DFT results

| formula | symmetry | system | functional | remark | result |
|---|---|---|---|---|---|
| Be3HgZn2Te6 | No. 156 | - | PET-OMat-S+D3(BJ) (machine-learned potential) | without LO-TO splitting | ω_max(Γ) 490 1/cm |
| Cu3NCl2I | Pm | - | r²SCAN | - | average Cu-site bond length (first coordination sphere) 1.858 angstrom |
| Mg2CdZn2S5 | No. 119 | +3% biaxial strain parallel to (001) | r²SCAN | without LO-TO splitting | ω_max(Γ) 393 1/cm |
| AgBrCl | P21/m | -1% uniaxial strain along [010] | rVV10 | - | lowest Γ-point phonon frequency excluding acoustic modes (imaginary reported as negative) 29.75 1/cm |
| Ta2Sn2S7Se | No. 156 | - | rev-vdW-DF2 | - | density of states within about 0.4 eV of the Fermi energy 0.339 states/eV per atom |
| NaLi2Sb | No. 160 | - | r²SCAN | - | heat of formation -0.6 eV/atom |
| C11b TaNi2 | - | - | HSE06 | - | heat of formation -0.3 eV/atom |
| Ni3Sn | No. 139 | - | r²SCAN | - | density of states within about 0.2 eV of the Fermi energy 0.613 states/eV per atom; Fermi velocity averaged over the Fermi surface 4.134 10⁵ m/s; intraband plasma frequency ωp (isotropic average) 5.161 eV; intraband plasma energy for polarisation parallel to the basal plane 4.392 eV; free-carrier plasma energy in the c direction 6.430 eV; (ρλ)_avg over directions 9.346 10⁻¹⁶ Ω m² |